Computed values

orthorhombic (Pca2_1) Hf0.5Zr0.5O2(001) ferroelectric capacitor with O-terminated RuO2(100) electrodes at zero bias, 8 cation planes thick, ordered alloy, rutile RuO2 strained to fit the film, abrupt single-domain model, polarization counted from cubic fluorite, with 1/2 H added for each outermost cation at its top interface, polarized toward the top interface by r2SCAN+rVV10 (remark: not checked against measurements; an electrode reconstructed; an energy is sensitive to spin; the reference film became distorted at an interface; includes any change in the interface's reconstruction) → H uptake energy of the interface relative to the stoichiometric interface and H2 at 0 K, uncorrected -0.82 eV per H added